First-principles data

| compound | space group | system | functional | remark | result | observed |
|---|---|---|---|---|---|---|
| SrBiO3 | R3, no. 146 | - | r2SCAN meta-GGA | - | formation enthalpy -2.0 eV/atom | - |
| In7RuSb8 | Fmm2, no. 42 | short dopant–dopant distance | HISS | doubtful | theoretical largest spacing between adjacent energy levels near the Fermi level 0.792 eV; theoretical energy gap between occupied and unoccupied states 0.792 eV | - |
| L12 AgCu3 | Pm-3m | - | MACE-MPA-0 (machine-learned potential) | - | longitudinal sound speed in the polycrystalline material 4.364 km/s; isotropic aggregate VS 2.152 km/s; ΘD (elastic) 301.6 K | - |
| tavorite LiPVO4F | - | Mo replacing vanadium (site 1 of 2), 25% Mo doping | HSE06 hybrid DFT | - | theoretical largest spacing between adjacent energy levels near the Fermi level 2.314 eV; theoretical energy gap between occupied and unoccupied states 2.314 eV; total magnetization of the cell 9 μ_B | - |
| Rh2ZnSn4 | R-3m, no. 166 | - | PET-OMat-S (machine-learned potential) | - | formation enthalpy -0.3 eV/atom | - |
| InGaAs2 | R-3m | (11-20) surface, 7.7 Å film | DFT (PBEsol) | - | surface energy per unit area 0.6 J m⁻² | - |
| Rb2Hg2SnI4 | I4/mmm, no. 139 | (101) facet, 18.8 Å thick film | MACE-MPA-0 (machine-learned potential) | - | surface energy per unit area 0.1 J m⁻² | - |
| Ba2Ag4Bi3Sb | P-4m2 | neutral Ag vacancy (site 3 of 3), 30-atom cell | r2SCAN meta-GGA | - | mean outward displacement of first-shell atoms from the defect site -0.171 Å; maximum host-atom displacement Δr_max 0.484 Å | - |
| Sr2CoNbO6 | Fm-3m | - | sX-LDA | - | theoretical largest spacing between adjacent energy levels near the Fermi level 4.250 eV; theoretical energy gap between occupied and unoccupied states 4.250 eV | - |
| KNa2Au3AsP | R3m | - | PBEsol+D3(BJ) | doubtful: it includes the strain energy of another functional's geometry | formation enthalpy -0.4 eV/atom | - |
| Ca4GaP | P4/mmm | neutral P interstitial, 24-atom cell | DFT-LDA | - | density of states N(E) averaged over approximately EF ± 0.4 eV 0.385 states/eV per atom | - |
| SrAu6Ga2 | C2/m, no. 12 | neutral missing Sr atom, 36-atom cell, chemical potentials of the pure elements | r2SCAN meta-GGA | - | formation enthalpy 3.7 eV | - |
| MgW2O6 | Pmn21, no. 31 | Ca replacing Mg, 1 in every 4 substituted | DFT (PBEsol) | - | density of states N(E) averaged over approximately EF ± 0.4 eV 0.283 states/eV per atom | - |
| Pd3Bi | Pmma, no. 51 | (100) facet, 7.0 Å thick film | HSE06 hybrid DFT | doubtful: it includes the strain energy of another functional's geometry | surface energy per unit area 0.9 J m⁻² | - |
| Mg2LaSnGe | I4mm, no. 107 | (100) facet, 8.8 Å thick film | DFT-LDA | doubtful: it includes the strain energy of another functional's geometry | surface energy per unit area 1.1 J m⁻² | - |
| Zr4AuGaN2 | P-6m2, no. 187 | - | PET-OMAD-S (machine-learned potential) | - | second-order elastic constant C44 71.55 GPa; Poisson's ratio (Voigt–Reuss–Hill average) 0.299; longitudinal sound speed in the polycrystalline material 5.258 km/s; isotropic aggregate VS 2.814 km/s; ΘD (elastic) 372.5 K | - |
| Zn2Cd2SSe2Te | Amm2, no. 38 | - | DFT (PBEsol) | - | mass per unit volume 5.466 g cm⁻³; average nearest-neighbor distance 2.474 Å; a 4.149 Å; b-axis length 8.293 Å; cell parameter along the c axis 11.89 Å; mean bond length at the Cd site for 4-fold coordination 2.632 Å | - |
| In2Ga5Sb7 | P1, no. 1 | neutral missing Ga atom (site 5 of 5), 28-atom cell, chemical potentials of the pure elements | HSE06 hybrid DFT | doubtful: it includes the strain energy of another functional's geometry | formation enthalpy 3.0 eV | - |
| Ti2In | P63/mmc | neutral C interstitial, 36-atom cell | BEEF-vdW | - | density of states N(E) averaged over approximately EF ± 0.4 eV 1.221 states/eV per atom | - |
| In3AsSb2 | P-4m2, no. 115 | Mg replacing In (site 3 of 4), 1 in every 12 substituted | r2SCAN meta-GGA | - | theoretical energy gap between occupied and unoccupied states 0.000 eV | - |
| Y3SnC | Pm-3m, no. 221 | In replacing Sn, 1 in every 8 substituted | DFT (PBEsol) | - | substitutional energy 0.5 eV | - |
| YbPdBi | F-43m, no. 216 | neutral Pd interstitial, 24-atom cell, chemical potentials of the pure elements | SevenNet-l3i5 (machine-learned potential) | - | formation enthalpy -0.6 eV | - |
| AgCu2PS4 | Pmn21 | Au substituting for Ag, 1 in 4 | HSE06 hybrid DFT | doubtful: it includes the strain energy of another functional's geometry | substitutional energy 0.7 eV | - |
| MgCdHg4S6 | Cm, no. 8 | - | DFT-LDA | - | cell volume per atom 24 Å3/atom | - |
| Ba2Sr3Ta4O15 | P3m1, no. 156 | - | DFT (PBEsol) | - | formation enthalpy -3.1 eV/atom | - |
| Mg3Au12In | P4/mmm, no. 123 | - | DFT (PBEsol) | - | density of states N(E) averaged over approximately EF ± 0.4 eV 0.327 states/eV per atom | - |
| LaFAt2 | R3m, no. 160 | Te replacing At (site 1 of 2), 1 in every 14 substituted | r²SCAN+D3(BJ) | - | substitutional energy 2.2 eV | - |
| GaBNP | - | two-dimensional crystal | r2SCAN meta-GGA | - | theoretical largest spacing between adjacent energy levels near the Fermi level 1.668 eV; theoretical energy gap between occupied and unoccupied states 1.668 eV | - |
| dimolybdenum trioxide (Mo2O3) | - | (10-11) thin film, t ≈ 10 Å, outermost O atoms replaced with S | HSE06 hybrid DFT | - | density of states N(E) averaged over approximately EF ± 0.2 eV 0.199 states/eV per atom | - |
| carborundum (SiC) | P42/mnm, no. 136 | - | DFT (PBEsol) | - | ΘD (elastic) 1017 K | SiC (3C, F-43m): Debye temperature = 1200 K (quoted as acoustic-phonon Debye temperature, approximate) |
| Ga2AlB2P5 | Cm, no. 8 | Ge replacing Ga (site 2 of 2), 1 in every 10 substituted | HSE06 hybrid DFT | - | substitutional energy 1.9 eV | - |
| La2Cu3Si | P63/mmc, no. 194 | neutral missing Cu atom, cell size N_atoms = 36 | r2SCAN meta-GGA | - | mean outward displacement of first-shell atoms from the defect site -0.008 Å; maximum host-atom displacement Δr_max 0.258 Å | - |